Computed values

crystal, symmetry, system, functional, remark, result
β-Si3N4, "P63/m, No. 176", "pair made of substitutional C on the Si site and substitutional Ti on the Si site, charge -2, C1 symmetry", PBEsol at r2SCAN's lattice, "the ground state's spin is unsure; the defect has a further local mode, which wasn't calculated; further local modes may be missing", d_min(C–N) at the defect 1.411 Å
bare Cu(111) slab, -, "C atom (bonded to N, and to 3 Cu of the surface) of intact adsorbed CN, coverage 1.14 per nm²", r2SCAN+rVV10, -, "d_C-N 1.18 Å; shortest C–Cu bond length to the surface 2.03 Å; distance from C to the farthest surface Cu atom bonded to it 2.10 Å; height along the surface normal, measured from the adsorbate-free slab's topmost heavy atom 1.5 Å"